DFT results

Calculations on an O vacancy near the interface of SiO2 on Si(001) (0.0 Å into the Si from interface 1, total charge 0, reaction: Si-Si + NH3 → Si-NH2 + H-Si) with r2SCAN+rVV10 (remark: one path at one site in one model; the bonds that change differ from those named; may include a change elsewhere in the stack; more than one step, with one saddle converged; not checked against measurements) yield a transition-state energy relative to the isolated neutral site and gas-phase NH3 of 1.44 eV.